First-principles data

When C9H7IN2O (P-1) is calculated with r2SCAN+rVV10, the minimum H–N interatomic distance is 1.02 Å, the minimum C–H interatomic distance is 1.08 Å, the minimum C–N interatomic distance is 1.16 Å, the minimum C–O interatomic distance is 1.22 Å, the C–C nearest-neighbor distance is 1.38 Å and the minimum C–I interatomic distance is 2.10 Å.
We ran r2SCAN on rubidium hexafluoroiridate(V) (#166) and found that its minimum Ir–F interatomic distance is 1.89 Å and its minimum Rb–F interatomic distance is 2.94 Å.